First-principles data

GGA-PBE run on MoPBr, nanosheet (remark: doubtful) finished: EA = 3.25 eV
GGA-PBEsol run on Cd2PI (P3m1), (11-20) surface, 6.5 Å film finished: EA = 3.86 eV
B3LYP+D3(BJ)-ATM run on trigonal ordered Sc₀.₅In₀.₅N(11-20) surface (P3m1), 8.9 Å film finished: EA = 2.76 eV
PBE+rVV10L run on ordered Sn₀.₅Ge₀.₅Te, nanosheet (remark: doubtful) finished: EA = 3.60 eV
GGA-PBEsol run on rhombohedral TlBiTe₂ (thallium bismuth telluride) (R-3m), (11-20) facet, 4.5 Å film finished: EA = 3.76 eV
rVV10 run on orthorhombic Mg₂CdO₃(010) surface (Immm), 8.9 Å film finished: EA = 3.40 eV
HSE06 run on rhombohedral Sb₂Te₃ (antimony tritelluride) (R-3m), nanosheet, 3 layers finished: EA = 4.32 eV
r²SCAN run on rhombohedral InGaAsBi(11-20) surface (R3m), 8.8 Å film finished: EA = 3.77 eV
GGA-PBE run on rhombohedral Sn₄PbS₃Te₂(11-20) surface (R3m), 6.5 Å film finished: EA = 3.88 eV
rev-vdW-DF2 run on orthorhombic PbSe (lead(II) selenide) (Cmcm), nanosheet, 1 layer finished: EA = 3.37 eV [measured: PbSe (Fm-3m): electron affinity 4.2 eV]
HSE06@PBE run on rutile MgF2 (P42/mnm), (101) surface, 10.3 Å film finished: EA = 1.84 eV
PW91 run on rhombohedral InGaAl₃As₅(11-20) surface (R3m), 6.2 Å film finished: EA = 4.75 eV